Relaxed structures from a DFT study of Sn on In's site at the In core of the 90° Shockley partial in InP (F-43m)

They can include metastable forms and reference structures, such as a clean host or a free molecule. Learned potentials proposed many of the starting structures, and made any amorphous part.

The defect in the dipole's cell (In287P288Sn, charge -1), relaxed in r2SCAN:
576
Lattice="20.4103 -20.5032 0.021 22.9027 20.5032 -0.0398 0 0 16.707" pbc="T T T"
P 21.215 -17.527 0.031
In 23.599 -16.658 0.036
P 16.272 -14.104 0.033
P 23.503 -14.104 0.013
In 18.685 -13.248 0.028
P 11.417 -10.684 0.039
P 18.668 -10.683 0.015
In 13.84 -9.813 0.015
In 21.08 -9.827 0.008
P 21.128 -7.266 0
In 30.656 -6.495 -0.002
In 8.948 -6.378 0.029
P 8.853 -3.814 0.028
In 3.961 -2.985 0.029
P 39.673 -0.436 -0.001
In 1.132 0.423 0.021
In 8.186 0.426 0.048
P 36.861 2.927 0.022
P 7.936 2.99 -0.007
In 39.263 3.828 0.011
In 17.381 3.91 -0.014
P 31.887 6.348 0.034
P 24.601 6.417 -0.017
P 17.44 6.451 -0.006
In 34.317 7.224 0.023
In 19.832 7.297 -0.016
In 27.027 7.255 -0.009
P 19.835 9.846 -0.004
P 27.054 9.82 -0.005
In 15.039 10.657 0.018
In 22.233 10.7 -0.011
In 29.474 10.673 0.013
P 29.44 13.241 -0.001
P 22.179 13.255 -0.007
In 17.354 14.106 0.013
In 24.582 14.104 -0.01
P 24.458 16.66 -0.017
In 19.59 17.523 0.003
P 37.63 -3.853 0.055
In 33.003 -3.064 0.138
P 3.572 -0.44 0.072
In 37.194 0.341 0.08
In 31.892 3.758 0.086
P 14.987 13.196 0.067
In 14.556 0.594 0.193
P 33.664 -0.706 0.523
In 12.066 0.598 1.456
P 12.752 -3.725 1.935
In 12.669 -6.309 2.039
P 29.982 -0.511 1.993
P 22.948 -0.429 2.04
In 25.403 0.434 1.961
P 11.429 3.034 2.019
P 25.715 2.985 2.041
In 28.181 3.801 2.043
In 13.791 3.949 2.045
In 9.069 7.29 2.032
P 17.619 -17.516 2.128
In 20.019 -16.658 2.123
P 19.912 -14.1 2.11
P 27.087 -14.059 2.072
In 15.02 -13.283 2.124
In 22.311 -13.244 2.103
P 15.033 -10.695 2.109
P 22.279 -10.688 2.092
P 29.454 -10.678 2.067
In 31.867 -9.882 2.075
In 10.214 -9.776 2.127
In 17.457 -9.83 2.105
In 24.678 -9.829 2.086
P 31.854 -7.353 2.068
P 17.513 -7.26 2.103
P 24.707 -7.277 2.078
P 10.228 -7.182 2.115
In 19.939 -6.406 2.09
In 27.107 -6.429 2.069
P 27.195 -3.877 2.057
P 5.223 -3.822 2.126
P 20.094 -3.845 2.09
In 22.522 -2.969 2.065
In 29.593 -3.043 2.054
In 15.28 -2.932 2.056
In 36.481 -2.879 2.149
P 15.905 -0.444 2.112
In 18.278 0.431 2.095
In 40.871 0.431 2.072
P 4.39 2.977 2.091
P 18.507 2.987 2.071
In 35.575 3.651 2.139
In 6.746 3.903 2.058
In 20.902 3.862 2.067
P 35.512 6.282 2.1
P 21.003 6.418 2.073
P 28.248 6.377 2.069
P 13.844 6.479 2.074
In 30.686 7.219 2.128
In 16.248 7.281 2.082
In 23.407 7.282 2.072
P 16.242 9.822 2.099
P 23.434 9.841 2.079
P 30.706 9.809 2.1
In 18.629 10.692 2.083
In 25.845 10.694 2.081
P 18.571 13.239 2.087
P 25.808 13.257 2.082
In 20.96 14.1 2.081
In 28.223 14.118 2.09
P 20.831 16.649 2.073
In 23.215 17.51 2.07
P 22.882 20.059 2.063
In 34.219 -6.438 2.188
In 7.642 -2.926 2.159
P 36.035 -0.398 2.193
In 4.79 0.433 2.152
P 33.053 2.834 2.206
P 34.149 -3.912 2.27
P 7.245 -0.382 2.255
In 32.394 0.313 2.423
P 12.318 -0.425 3.843
In 28.815 0.42 4.019
P 30.648 -4.065 4.118
In 26.082 -2.988 4.145
In 11.638 -2.889 4.092
P 26.423 -0.443 4.119
In 37.421 0.413 4.09
P 14.927 2.973 4.112
P 22.086 2.991 4.148
In 10.268 3.942 4.119
In 24.51 3.854 4.131
P 10.264 6.48 4.116
In 27.039 7.273 4.15
P 21.226 -17.52 4.211
In 23.619 -16.66 4.204
P 16.295 -14.087 4.206
P 23.509 -14.106 4.19
In 18.706 -13.238 4.197
In 25.9 -13.248 4.178
P 11.417 -10.688 4.208
P 18.681 -10.679 4.188
P 25.856 -10.699 4.172
In 28.253 -9.866 4.158
In 13.829 -9.777 4.184
In 21.091 -9.826 4.181
P 21.135 -7.269 4.174
P 28.249 -7.33 4.156
P 13.856 -7.188 4.16
In 30.663 -6.58 4.155
In 16.306 -6.369 4.185
In 23.541 -6.404 4.166
In 9.025 -6.247 4.205
P 37.701 -3.866 4.186
P 16.426 -3.804 4.188
P 23.674 -3.85 4.157
P 9.063 -3.636 4.213
In 3.934 -2.996 4.204
In 18.894 -2.964 4.169
P 3.557 -0.449 4.194
P 19.354 -0.433 4.221
P 39.844 -0.434 4.222
In 1.146 0.431 4.183
In 14.714 0.402 4.186
In 21.787 0.44 4.152
P 29.361 2.939 4.162
P 36.909 2.964 4.225
P 7.879 3.099 4.156
In 17.316 3.841 4.151
In 39.304 3.854 4.181
P 31.886 6.318 4.232
P 17.409 6.397 4.166
P 24.615 6.419 4.151
In 34.313 7.218 4.175
In 12.66 7.301 4.161
In 19.804 7.265 4.16
P 12.647 9.834 4.16
P 19.822 9.819 4.166
P 27.078 9.845 4.163
In 15.049 10.655 4.188
In 22.219 10.684 4.167
In 29.501 10.722 4.177
P 15.021 13.19 4.221
P 22.168 13.239 4.169
P 29.506 13.308 4.17
In 17.389 14.097 4.181
In 24.569 14.092 4.169
P 24.437 16.647 4.164
In 19.657 17.521 4.179
In 31.88 3.716 4.287
In 32.95 -3.103 4.376
In 8.36 0.582 4.396
P 32.284 -0.618 5.011
In 10.85 0.588 5.645
P 30.215 -0.632 5.89
P 29.456 -10.675 6.249
In 27.116 -6.441 6.247
P 27.205 -3.891 6.235
P 20.093 -3.847 6.248
In 29.609 -3.118 6.192
In 22.516 -2.975 6.243
P 36.246 -0.462 6.185
P 22.924 -0.436 6.246
In 25.328 0.464 6.22
P 11.44 3.033 6.176
P 18.484 2.982 6.242
P 25.687 3.007 6.233
In 20.892 3.848 6.232
In 13.829 3.865 6.214
In 28.135 3.856 6.213
P 13.841 6.417 6.228
P 20.997 6.409 6.246
P 28.232 6.418 6.249
In 9.071 7.286 6.214
In 23.404 7.27 6.238
P 17.629 -17.507 6.318
In 20.031 -16.65 6.306
P 19.915 -14.092 6.291
P 27.089 -14.066 6.28
In 15.07 -13.226 6.289
In 22.317 -13.242 6.281
P 15.05 -10.654 6.271
P 22.283 -10.685 6.272
In 31.861 -9.859 6.27
In 10.214 -9.775 6.291
In 17.475 -9.816 6.273
In 24.683 -9.827 6.26
P 17.524 -7.255 6.26
P 24.712 -7.274 6.255
P 31.854 -7.325 6.269
P 10.227 -7.182 6.291
In 34.245 -6.489 6.33
In 19.947 -6.403 6.259
In 12.666 -6.306 6.27
P 5.201 -3.851 6.282
P 12.737 -3.718 6.271
In 36.533 -3.01 6.272
In 7.608 -2.93 6.279
In 15.244 -2.915 6.297
P 6.996 -0.439 6.341
In 4.629 0.427 6.318
In 18.119 0.437 6.294
In 40.969 0.455 6.292
P 4.383 2.984 6.279
In 35.672 3.841 6.298
In 6.752 3.89 6.265
P 35.558 6.408 6.277
In 30.673 7.249 6.287
In 16.234 7.264 6.253
P 16.239 9.81 6.271
P 23.429 9.829 6.252
P 30.7 9.83 6.27
In 18.632 10.671 6.256
In 25.842 10.678 6.251
P 18.587 13.217 6.26
P 25.799 13.239 6.254
In 20.973 14.092 6.267
In 28.212 14.097 6.25
P 20.854 16.643 6.269
In 23.237 17.515 6.267
P 22.971 20.072 6.282
P 34.202 -3.95 6.408
P 15.656 -0.378 6.408
P 33.247 2.923 6.396
In 33.913 0.432 6.711
P 10.581 -0.442 8.024
In 29.116 0.434 8.101
P 26.618 -0.428 8.219
In 28.282 -9.815 8.335
P 28.307 -7.265 8.336
P 13.889 -7.231 8.336
In 23.544 -6.397 8.341
In 30.711 -6.427 8.348
P 30.791 -3.867 8.32
P 16.478 -3.845 8.341
P 23.688 -3.837 8.329
In 18.921 -2.984 8.342
In 26.099 -2.957 8.306
In 11.273 -2.913 8.265
P 19.346 -0.448 8.337
In 21.75 0.449 8.315
In 37.371 0.39 8.265
P 7.943 2.98 8.329
P 22.066 2.997 8.329
P 29.394 2.977 8.274
P 15.007 3.109 8.327
In 10.3 3.905 8.267
In 17.384 3.911 8.336
In 24.488 3.869 8.319
P 10.261 6.445 8.294
P 24.596 6.425 8.336
P 17.442 6.451 8.341
In 12.664 7.258 8.312
In 19.834 7.296 8.338
In 27.021 7.264 8.341
P 12.652 9.795 8.32
P 27.05 9.828 8.348
In 22.236 10.694 8.346
P 29.438 13.245 8.348
In 17.392 14.047 8.35
P 21.232 -17.518 8.399
In 23.615 -16.647 8.381
P 16.281 -14.089 8.385
P 23.518 -14.091 8.372
In 18.697 -13.238 8.377
In 25.903 -13.207 8.357
P 11.413 -10.668 8.389
P 18.673 -10.674 8.367
P 25.879 -10.659 8.351
In 13.838 -9.805 8.365
In 21.086 -9.82 8.358
P 21.133 -7.26 8.352
In 8.947 -6.373 8.382
In 16.329 -6.4 8.353
P 37.693 -3.914 8.366
P 8.853 -3.811 8.383
In 3.972 -2.989 8.386
P 39.777 -0.448 8.353
In 1.177 0.436 8.437
In 8.207 0.413 8.397
P 36.89 2.936 8.385
In 31.885 3.767 8.416
In 39.297 3.851 8.367
P 31.883 6.355 8.377
In 34.307 7.247 8.361
P 19.836 9.845 8.35
In 15.045 10.643 8.361
In 29.471 10.678 8.359
P 15.006 13.185 8.405
P 22.185 13.248 8.357
In 24.588 14.098 8.35
P 24.468 16.654 8.355
In 19.642 17.498 8.355
P 3.594 -0.444 8.466
In 14.565 0.598 8.543
In 33.203 -3.079 8.573
P 33.945 -0.613 9.188
In 12.068 0.606 9.79
P 35.971 -0.614 10.168
P 12.755 -3.721 10.286
P 29.993 -0.496 10.269
In 25.378 0.447 10.308
P 27.093 -14.08 10.435
P 22.282 -10.681 10.444
P 29.448 -10.685 10.42
In 31.862 -9.901 10.423
In 24.683 -9.821 10.437
P 31.843 -7.37 10.42
P 24.716 -7.268 10.427
In 19.937 -6.405 10.441
In 27.118 -6.421 10.417
In 12.672 -6.305 10.393
P 27.216 -3.865 10.394
P 20.089 -3.844 10.438
In 22.514 -2.966 10.411
In 29.617 -3.04 10.393
In 15.284 -2.937 10.41
P 22.932 -0.426 10.39
P 11.43 3.039 10.356
P 18.505 2.988 10.427
P 25.705 2.994 10.392
In 28.167 3.816 10.392
In 6.752 3.879 10.381
In 13.796 3.949 10.39
In 20.901 3.864 10.426
P 35.502 6.311 10.44
P 21.001 6.422 10.432
P 28.241 6.389 10.42
P 13.844 6.477 10.422
In 9.069 7.283 10.374
In 16.251 7.273 10.431
In 23.407 7.283 10.431
P 16.244 9.813 10.447
P 23.435 9.842 10.44
P 30.703 9.822 10.448
In 18.633 10.68 10.444
In 25.848 10.695 10.44
P 25.815 13.259 10.444
In 20.964 14.091 10.445
In 28.231 14.121 10.444
In 23.219 17.508 10.437
P 22.858 20.057 10.443
P 17.63 -17.508 10.488
In 20.031 -16.647 10.482
P 19.91 -14.092 10.465
In 15.022 -13.276 10.473
In 22.311 -13.236 10.453
P 15.031 -10.691 10.46
In 10.213 -9.77 10.481
In 17.457 -9.829 10.457
P 17.511 -7.26 10.454
P 10.231 -7.179 10.466
In 34.227 -6.543 10.544
P 5.236 -3.814 10.488
In 36.511 -3.123 10.47
In 7.662 -2.94 10.524
P 15.901 -0.447 10.47
In 4.78 0.449 10.537
In 18.276 0.432 10.457
In 40.853 0.442 10.466
P 4.39 2.986 10.453
In 35.542 3.703 10.453
In 30.676 7.237 10.467
P 18.576 13.229 10.456
P 20.833 16.644 10.451
P 7.256 -0.371 10.65
P 33.021 2.881 10.561
P 34.164 -4.015 10.695
In 32.31 0.401 10.868
P 12.3 -0.426 12.195
In 28.811 0.417 12.33
In 11.653 -2.904 12.449
P 26.421 -0.442 12.447
In 10.282 3.943 12.446
P 23.499 -14.099 12.544
In 25.894 -13.253 12.528
P 18.67 -10.691 12.54
P 25.849 -10.706 12.524
In 28.246 -9.876 12.512
In 13.831 -9.778 12.54
In 21.081 -9.834 12.532
P 21.13 -7.275 12.523
P 28.237 -7.34 12.507
P 13.86 -7.189 12.513
In 30.653 -6.604 12.512
In 16.31 -6.372 12.54
In 23.535 -6.406 12.512
P 30.622 -4.088 12.462
P 23.667 -3.851 12.497
P 16.431 -3.806 12.542
In 18.899 -2.966 12.524
In 26.073 -2.988 12.476
P 39.567 -0.438 12.474
In 14.714 0.404 12.54
In 21.791 0.439 12.514
In 37.069 0.405 12.473
P 29.349 2.939 12.502
P 14.922 2.973 12.465
P 22.087 2.991 12.505
P 36.844 2.962 12.529
P 7.881 3.079 12.521
In 17.316 3.84 12.508
In 39.276 3.827 12.522
In 24.511 3.854 12.491
P 17.406 6.397 12.523
P 24.617 6.418 12.509
P 10.254 6.473 12.468
In 34.308 7.225 12.534
In 12.658 7.285 12.51
In 19.802 7.266 12.52
In 27.041 7.27 12.512
P 12.639 9.817 12.51
P 19.819 9.822 12.533
P 27.081 9.843 12.521
In 15.05 10.615 12.545
In 22.218 10.684 12.528
In 29.503 10.721 12.534
P 22.167 13.24 12.536
P 29.51 13.308 12.526
In 24.569 14.091 12.528
P 24.437 16.647 12.529
In 19.612 17.524 12.527
P 21.226 -17.52 12.569
In 23.612 -16.647 12.559
P 16.269 -14.11 12.556
In 18.685 -13.253 12.551
P 11.418 -10.684 12.56
In 9.032 -6.263 12.563
P 37.666 -3.879 12.597
P 9.081 -3.645 12.57
In 3.934 -2.998 12.563
P 3.531 -0.454 12.556
P 19.357 -0.433 12.58
In 1.115 0.43 12.557
In 31.843 3.78 12.639
P 31.871 6.361 12.577
P 15.02 13.144 12.589
In 17.377 14.074 12.551
Sn 8.417 0.59 12.748
In 32.918 -3.145 12.762
P 32.197 -0.656 13.275
In 11.013 0.597 14.093
P 30.158 -0.669 14.208
In 29.553 -3.159 14.534
P 11.424 3.065 14.534
P 19.893 -14.108 14.643
P 27.085 -14.077 14.625
In 22.295 -13.252 14.635
In 15.061 -13.238 14.648
P 15.048 -10.664 14.624
P 22.266 -10.695 14.624
P 29.444 -10.692 14.602
In 31.851 -9.885 14.623
In 17.472 -9.823 14.628
In 24.665 -9.837 14.609
P 31.83 -7.357 14.625
P 17.525 -7.261 14.614
P 24.69 -7.286 14.603
P 10.233 -7.19 14.649
In 27.093 -6.459 14.597
In 19.948 -6.407 14.612
In 12.673 -6.316 14.627
P 20.099 -3.852 14.601
P 27.153 -3.909 14.573
P 5.214 -3.838 14.638
P 12.749 -3.725 14.627
In 22.524 -2.979 14.595
In 7.628 -2.941 14.623
P 36.053 -0.455 14.603
P 7.015 -0.412 14.637
P 22.945 -0.441 14.598
In 40.776 0.423 14.59
In 25.358 0.451 14.578
P 4.375 2.994 14.631
P 18.483 2.982 14.599
P 25.692 2.997 14.588
In 20.894 3.847 14.59
In 28.141 3.837 14.579
In 6.742 3.886 14.648
In 13.84 3.865 14.572
P 13.834 6.415 14.585
P 20.999 6.408 14.602
P 28.237 6.403 14.607
P 35.55 6.392 14.625
In 9.067 7.274 14.572
In 16.232 7.259 14.614
In 23.407 7.269 14.597
P 16.235 9.803 14.639
P 23.434 9.829 14.609
P 30.701 9.832 14.629
In 18.622 10.683 14.62
In 25.847 10.68 14.609
P 18.566 13.233 14.641
P 25.807 13.243 14.61
In 20.952 14.107 14.619
In 28.221 14.102 14.609
P 20.816 16.662 14.621
In 23.203 17.523 14.612
P 22.833 20.072 14.595
P 17.593 -17.52 14.656
In 20.002 -16.667 14.653
In 10.219 -9.785 14.652
In 34.222 -6.528 14.685
In 36.441 -2.99 14.671
In 15.257 -2.917 14.654
In 4.619 0.446 14.652
In 18.121 0.436 14.652
P 33.189 2.965 14.714
In 35.627 3.818 14.659
In 30.671 7.252 14.658
P 34.145 -4.009 14.772
P 15.654 -0.377 14.762
In 33.627 0.45 15.046
P 10.559 -0.457 16.386
In 29.173 0.397 16.491
In 11.278 -2.938 16.616
P 26.648 -0.442 16.579
P 29.406 2.951 16.635
In 25.885 -13.219 16.704
P 25.855 -10.677 16.698
In 28.257 -9.849 16.69
P 28.256 -7.31 16.689
P 13.892 -7.238 16.692
In 16.332 -6.402 16.708
In 23.539 -6.403 16.698
P 30.654 -3.965 16.666
P 16.484 -3.846 16.699
P 23.685 -3.843 16.686
In 18.93 -2.986 16.697
In 26.097 -2.964 16.67
P 19.36 -0.452 16.688
In 21.768 0.441 16.668
P 22.072 2.991 16.682
P 15.003 3.106 16.686
In 10.292 3.911 16.654
In 24.496 3.86 16.676
P 10.259 6.448 16.654
In 12.663 7.261 16.675
P 12.649 9.795 16.679
